Calculated properties

With harmonic transition-state theory on rev-vdW-DF2, we obtain for the elementary step CH3CNHCH3* + * → CH3CNHCH2* + H* on Ir(111) (remark: this method missed its lab check on barriers) a log10 k_fwd (s⁻¹) at 200 °C of 5.0, a log10 k_fwd (s⁻¹) at 300 °C of 6.5, a log10 k_fwd (s⁻¹) at 400 °C of 7.6 and a log10 of the reverse reaction rate per site in s⁻¹ at unit coverages and 300 °C of 3.9.

With harmonic transition-state theory on rev-vdW-DF2, we obtain for CH3CH(CH2)CH3(ads) → CH3C(CH2)CH3(ads) + H(ads) on Al-terminated Al3Ta(110) (remark: this method missed its lab check on barriers) a log10 k_fwd (s⁻¹) at 200 °C of 4.2, a log10 k_fwd (s⁻¹) at 300 °C of 5.8, a log10 k_fwd (s⁻¹) at 400 °C of 6.9 and a log10 of the reverse reaction rate per site in s⁻¹ at unit coverages and 300 °C of 10.2.

Calculations on the reaction SiBrCl2* → SiCl2* + Br* on Si-terminated hexagonal MoSi2(10-11) with harmonic transition-state theory on rev-vdW-DF2 (remark: this method missed its lab check on barriers; the surface itself rearranges) yield a log10 k_fwd (s⁻¹) at 200 °C of 11.9, a log10 k_fwd (s⁻¹) at 300 °C of 12.1, a log10 k_fwd (s⁻¹) at 400 °C of 12.2 and a log10 of the reverse reaction rate per site in s⁻¹ at unit coverages and 300 °C of 3.7.

Calculations on the reaction cyclo[CH(SiCl)CHCHCHCH]* → cyclo[CH(Si)CHCHCHCH]* + Cl* on Si-terminated TaSi2(10-12) with harmonic transition-state theory on r2SCAN+rVV10//rev-vdW-DF2 (remark: the same calculation in rev-vdW-DF2 missed its lab check on barriers) yield a log10 k_fwd (s⁻¹) at 200 °C of 8.6, a log10 k_fwd (s⁻¹) at 300 °C of 9.3, a log10 k_fwd (s⁻¹) at 400 °C of 9.7 and a log10 of the reverse reaction rate per site in s⁻¹ at unit coverages and 300 °C of 4.8.

Calculations on the reaction CH3CH(CH3)NC(CH3)N* → CH3C(CH3)NC(CH3)N* + H* on Al/Ni-terminated NiAl(110) with harmonic transition-state theory on rev-vdW-DF2 (remark: this method missed its lab check on barriers) yield a log10 k_fwd (s⁻¹) at 200 °C of 3.4, a log10 k_fwd (s⁻¹) at 300 °C of 5.0, a log10 k_fwd (s⁻¹) at 400 °C of 6.1 and a log10 of the reverse reaction rate per site in s⁻¹ at unit coverages and 300 °C of 9.5.

Calculations on the reaction cyclo[CCCH2CHCHCHCHCH]* → CH2CHCHCHCHCHCC* on Cu(111) with harmonic transition-state theory on optB88-vdW//rev-vdW-DF2 (remark: the same calculation in rev-vdW-DF2 missed its lab check on barriers) yield a log10 k_fwd (s⁻¹) at 200 °C of 7.1, a log10 k_fwd (s⁻¹) at 300 °C of 8.3, a log10 k_fwd (s⁻¹) at 400 °C of 9.2 and a log10(k_−1/s⁻¹), reverse step, T = 300 °C of 7.2.

Calculations on the reaction cyclo[CH(Si)CHCHCHCH]* → (Cp)* + Si* on Si-terminated MnP-type RhSi(011) (axes b < a < c) with harmonic transition-state theory on rev-vdW-DF2 (remark: this method missed its lab check on barriers) yield a log10 k_fwd (s⁻¹) at 200 °C of 9.9, a log10 k_fwd (s⁻¹) at 300 °C of 10.5, a log10 k_fwd (s⁻¹) at 400 °C of 11.0 and a log10 of the reverse reaction rate per site in s⁻¹ at unit coverages and 300 °C of 9.0.

Calculations on the reaction Ta(N(CH3)2)3N* → Ta(N(CH3)2)3* + N* on N-terminated ε-TaN(10-11) with harmonic transition-state theory on rev-vdW-DF2 (remark: this method missed its lab check on barriers; a lower path, on which other bonds change too, may exist) yield a log10 k_fwd (s⁻¹) at 200 °C of -10.2, a log10 k_fwd (s⁻¹) at 300 °C of -6.3, a log10 k_fwd (s⁻¹) at 400 °C of -3.5 and a log10 of the reverse reaction rate per site in s⁻¹ at unit coverages and 300 °C of 1.1.